Computed values

Q: What does DFT (r2SCAN) give for YAuAs (yttrium gold arsenide) (space group P63/mmc, #194)?
A: The ρ_calc is 9.18 g/cc, the energy relative to the most stable decomposition products is 155 meV atom⁻¹, the cohesive energy is 4.53 eV/atom and the electronic DOS g(EF) is 0.05 per eV per atom.

Q: What does r²SCAN+U give for MnFeF4 (manganese iron fluoride) (space group P-4m2, #115)?
A: The cell volume per atom is 11.3 Å³/atom.

Task: estimate the DFT (r2SCAN) result for CaMgNi2N2 (space group P-4m2).
Answer: enthalpy of formation -0.60 eV/atom

Q: What does DFT (r2SCAN) give for Pr3Ga5O12 (space group Ia-3d)?
A: The orientation-averaged dn/dp is -0.89 10⁻³ per GPa, the max. stress optical coefficient (SOC) is 3.35 per TPa, the maximum acousto-optical figure of merit n⁶p²/(ρv³) for longitudinal sound waves is 0.55 10⁻¹⁵ s³/kg and the largest Brillouin scattering figure of merit n⁷p²/ρv is 2.0 10⁻⁹ m² s/kg.

Task: estimate the hybrid DFT (HSE06) result for Hg2SnBr6 (mercury tin bromide) (space group P-1, #2).
Answer: calculated smallest direct gap 2.43 eV and calculated energy gap including spin-orbit interaction 2.23 eV

Q: What does DFT (r2SCAN) give for ordered Hf0.9Zr0.1 (space group P-6m2, #187)?
A: The enthalpy of formation is 0.00 eV/atom.

Task: estimate the DFT (r2SCAN) result for intermetallic Li3Pd2Pt (space group P-3m1, #164).
Answer: cell volume per atom 13.7 Å³/atom

Task: estimate the r²SCAN+rVV10 result for La3ScBi2Sb3 (lanthanum scandium bismuth antimonide) (space group P63/mcm, #193).
Answer: net magnetization 0.00 μB/atom